| crystal | case | method | remark | shortest Si–N bond [Å] | longest Si–N bond [Å] | d(Si–O_ads) [Å] |
|---|---|---|---|---|---|---|
| bare β-Si3N4(0001) | surface Si atom (bonded to 3 N, and to O of the adsorbate; 0.2 Å below the adsorbate-free surface's top heavy atom) beside reacted H2O (split into OH (on Si) and H (on N)), coverage 0.67 per nm² | r2SCAN+rVV10 | the surface is metastable, as it has a lower form; other products may be lower | 1.71 | 1.79 | 1.60 |